Calculated properties

bimolecular surface reaction of Al(CH3)3F and MoF4 adsorbates to Al(CH3)2F and Mo(CH3)F4 adsorbates on the (110) face of molybdenum; harmonic transition-state theory on rev-vdW-DF2 (remark: this method missed its lab check on barriers; a pose with a barely broken bond is lower); log10 of the reverse rate constant in s⁻¹ at 300 °C, per site at unit coverages 1.4